Simulation summary

triclinic KRbAl2As2O (P-1) / CAM-B3LYP (remark: doubtful: it includes the strain energy of another functional's geometry) / formation energy referenced to the C2/m phases of Rb2Al2As2O and K2Al2As2O 2.535 meV/atom